First-principles data

compound; space group; system; functional; remark; result
molybdenite (moly disulfide); P63/mmc; Ce atom occupying a Mo lattice site (Ce_Mo); DD-RSH-CAM; "a lower state may be missing; not checked against measurements"; highest stable charge 0.00 e
zincblende boron monophosphide; F-43m; Si interstitial (Si_i); HSE06 hybrid DFT; "a lower state may be missing; this method missed its lab check"; "highest stable charge 2 e; lowest stable charge 0.00 e"
zincblende Ge0.5Si0.5; -; Ru atom occupying a Ge lattice site (Ru_Ge); DD-RSH-CAM; "a further charge may be stable; a charge may not be stable"; "highest stable charge 0.00 e; lowest stable charge -1 e"
cubic ordered In0.75Al0.25As; P-43m; Fe atom occupying an Al lattice site (Fe_Al), alloy with ordered site occupancies; HSE06 hybrid DFT; this method missed its lab check; "highest stable charge 0.00 e; lowest stable charge -1 e"
wurtzite AlN; P63mc; H on N's site; DD-RSH-CAM; -; "highest stable charge 2 e; lowest stable charge -2 e"
C-type dysprosium sesquioxide; -; F atom occupying an O lattice site (F_O); DD-RSH-CAM; "a lower state may be missing; a further charge may be stable; this method missed its lab check"; "highest stable charge 1 e; lowest stable charge -1 e"
orthorhombic ordered Hf0.5Zr0.5O2; Cmmm; Sc atom occupying a Hf lattice site (Sc_Hf); HSE06 hybrid DFT; "a lower state may be missing; a further charge may be stable; not checked against measurements"; "highest stable charge 1 e; lowest stable charge -1 e"
monoclinic As2Se3; P21/c; C on Se's site, on the 4e site with 2 As neighbours at a mean 2.41 Å; HSE06 hybrid DFT; "a further charge may be stable; a lower state may be missing"; "highest stable charge 0.00 e; lowest stable charge -2 e"
rhombohedral germanium(II) telluride; -; Mg interstitial (Mg_i); HSE06 hybrid DFT; "a further charge may be stable; a lower state may be missing; this method missed its lab check"; "highest stable charge 2 e; lowest stable charge 0.00 e"
indium monoarsenide; -; Cl interstitial (Cl_i); DD-RSH-CAM; "a lower state may be missing; this method missed its lab check"; "highest stable charge 1 e; lowest stable charge 0.00 e"
tetragonal ordered Ge0.25Si0.75; P-4m2; La atom occupying a Ge lattice site (La_Ge), alloy with ordered site occupancies; HSE06 hybrid DFT; "a further charge may be stable; this method missed its lab check"; "highest stable charge 1 e; lowest stable charge -1 e"
aluminium arsenide; -; Au interstitial (Au_i); HSE06 hybrid DFT; "a lower state may be missing; this method missed its lab check"; "highest stable charge 1 e; lowest stable charge -1 e"